Simulation summary

Task: estimate the PBEsol on HSE06 geometries result for Sn on Si's site next to interstitial C in diamond cubic Si (space group Fd-3m) (charge -1, spin 1/2, about Cs symmetry, nucleus: Si with 3 Si at 2.34 to 2.37 Å and 1 Sn at 2.63 Å, 5.78 Å from the atom with the most spin) (remark: probably depends on the cell's size; the isotropic part lacks core polarization).
Answer: isotropic ²⁹Si hyperfine coupling a -72.9 MHz and axial ²⁹Si hyperfine coupling b (A∥ = a + 2b) -5.08 MHz